m-hafnium(IV) oxide, O-site vacancy (V_O), O sublattice position coordinated by 4 Hf atoms, mean separation 2.20 Å, total spin magnetization 0 μB (charge state 0), 1 μB (charge state -1) | HISS (remark: the host also self-traps holes; such values missed their lab check) | vertical emission energy for recombination of a valence band hole with the defect in charge state -1 5.20 eV